Computed values

With r2SCAN, we obtain for an O vacancy near the interface of amorphous HfO2 on amorphous In2O3 (5.4 Å into the amorphous HfO2 from interface 1) (remark: one site in one model; one charge is only metastable; the defect moves or rebonds away from this site; a lower structure may be missing; the same calculation in HSE06 missed its lab check) a transition level above valence band of amorphous In2O3 (+2/+1) of 4.18 eV and a transition level above valence band of amorphous In2O3 (+2/0) of 3.23 eV.